compound & system & method & remark & base-10 logarithm of the per-site net rate in s⁻¹ at 150 °C, assuming no competing reactions & base-10 logarithm of the per-site net rate in s⁻¹ at 250 °C, assuming no competing reactions & base-10 logarithm of the per-site net rate in s⁻¹ at 350 °C, assuming no competing reactions \\
\hline
a-SiO2 (4.1 OH/nm²) & reaction O-H* + InCp → O-In* + CpH (InCp = (cyclopentadienyl)indium) at a full inhibitor layer of (dimethylamino)trimethylsilane (bound by SiMe3(NMe2) + H* → SiC3H9* + C2H7N; 2.8 per nm²), less one molecule per cell,, 10 Pa gas pressure, 1.45 nm² cell & transition-state theory on optB88-vdW//r²SCAN+rVV10 & not checked against measurements; one patch of a glass that a learned potential made; the slab has a lower form; with estimated vibrations & 0.1 & 0.2 & 0.3 \\